1. Mg₄Sc [I4/mmm, no. 139]: DFT (r2SCAN) interband contribution to ε2 at 3 eV 8.3, interband contribution to ε2 at 5 eV 1.5